Simulation summary

Calculations on tetragonal Ni2Ir2GeSi in P4/mmm, No. 123 with DFT-PBEsol yield a calculated band gap Eg of 0.00 eV.
With DFT-HSE06, we obtain for orthorhombic Sc2Cu2Al2InSn in Cmmm, No. 65 (+1.5% (100) biaxial strain) a calculated band gap Eg of 0.00 eV.
With DFT (LDA), we obtain for tetragonal TaF4 in I4/mmm, No. 139 a calculated band gap Eg of 0.00 eV.
Calculations on triclinic CuMnGaS3 in P1, No. 1 (90° spiral magnetic order) with WC yield a calculated band gap Eg of 0.33 eV.
Calculations on AuAg2Sn4 in C2/m (+1.5% biaxial strain in the (001) plane) with DFT-HSE06 yield a calculated band gap Eg of 0.00 eV.
With DFT-HSE06, we obtain for tetragonal Sr2Rh2GeSi in P4mm, No. 99 (biaxially strained by -3% in the (001) plane, cell otherwise fixed) a calculated band gap Eg of 0.00 eV.
With DFT-PBEsol, we obtain for rhombohedral La4Te3 in R-3m, No. 166 a calculated band gap Eg of 0.00 eV.
Calculations on orthorhombic HfTiTl4Al6 in Pmm2, No. 25 with DFT-HSE06 yield a calculated band gap Eg of 0.00 eV.
Calculations on InGa2Al3Sb6 in R3 with MS1 yield a calculated band gap Eg of 0.43 eV.
With DFT-HSE06, we obtain for monoclinic B6As5Sb in Cm, No. 8 a calculated band gap Eg of 1.53 eV.
With r2SCANh, we obtain for monoclinic C12H8AuN5O3 in C2, No. 5 (biaxially strained by +1.5% in the (001) plane, cell otherwise fixed) a calculated band gap Eg of 2.26 eV.
With sX-LDA, we obtain for tetragonal ordered HgSe0.5Te0.5 in P-4m2, No. 115 (ordered, space group P-4m2, 67% unlike pairs) a calculated band gap Eg of 0.00 eV.
With DFT-PBEsol, we obtain for Ba2ZnMg in Imm2 a calculated band gap Eg of 0.00 eV.
With DFT-r2SCAN, we obtain for Pb5STe2Se2 in Imm2 (+0.5% uniaxial strain along [010]) a calculated band gap Eg of 0.67 eV.
Calculations on Pt5PbP in P4/mmm (+2.4% biaxial strain in the (110) plane, other dimensions held) with HSEsol+SOC yield a calculated band gap Eg of 0.00 eV.
With DFT-HSE06, we obtain for tetragonal B2PAs in I-42d, No. 122 (-0.8% uniaxial strain parallel to [001]) a calculated band gap Eg of 1.72 eV.